First-principles data

Task: estimate the r2SCAN+rVV10 on rev-vdW-DF2 geometries result for an ordered monolayer of the carboxylic acid C13H23F3O2 (R-COOH → RCOO* + ½ H2, R = 12,12,12-trifluorododecyl) on clean platinum (111) surface (areal density 5 nm⁻², 1-molecule supercell) (remark: not checked against measurements).
Answer: reaction energy per molecule relative to the uncoated surface and gas-phase molecules (negative = favorable) -1.37 eV and surface work function prior to functionalisation 5.84 eV

Q: What does BEEF-vdW on rev-vdW-DF2 geometries give for an ordered monolayer of the carboxylic acid C11H5F17O2 (R-COOH → RCOO* + ½ H2, R = 1H,1H,2H,2H-perfluorodecyl) on clean tungsten (110) surface (areal density 2.83 nm⁻², 1-molecule supercell) (remark: not checked against measurements; a carboxylate has bent over, and binds through its carbon too)?
A: The reaction energy per molecule relative to the uncoated surface and gas-phase molecules (negative = favorable) is -2.47 eV.

Q: What does r2SCAN+rVV10 on rev-vdW-DF2 geometries give for an ordered monolayer of the sulfonic acid C6H6O3S (R-SO3H → RSO3* + H*, R = phenyl, H* on a surface anion) on bare (100)-oriented MgO surface (areal density 4.55 nm⁻², 2-molecule supercell) (remark: not checked against measurements)?
A: The reaction energy per molecule relative to the uncoated surface and gas-phase molecules (negative = favorable) is -2.40 eV.

Task: estimate the rev-vdW-DF2 result for an ordered monolayer of the carboxylic acid C13H10O2 (R-COOH → RCOO* + H*, R = biphenyl-4-yl, H* on a surface anion) on clean wurtzite ZnO(10-10) slab (areal density 3.98 nm⁻², 2-molecule supercell) (remark: not checked against measurements).
Answer: reaction energy per molecule relative to the uncoated surface and gas-phase molecules (negative = favorable) -2.70 eV and monolayer formation energy per unit area from the uncoated surface and the gas (negative if favourable) -10.7 eV/nm²